* gaseous SnOBr2, name: dibromooxotin: ωB97X-D3(BJ) d(Sn–O) 1.809 Å, Sn–Br distance (center to ligand) 2.421 Å, Br-Sn-Br bond angle 105 deg, θ(Br–Sn–O) 128 deg
* the first transition state in the aqueous cleavage of the Sn-O bond of Sn(OH)3-OSi(OH)3 (a cluster model of a silicate of Sn) by H3PO4, 3 further explicit waters, etchant at 1 mol/L, a path on which the metal first binds the new group; at this point: Sn-O forms: B3LYP-D4/C-PCM Sn-O bond distance (bond to the leaving group) 1.968 Å, abs(ν_imag) 59 cm⁻¹, tin–oxygen separation along the forming bond 3.297 Å, angle between the forming bond and the leaving-group bond 73 deg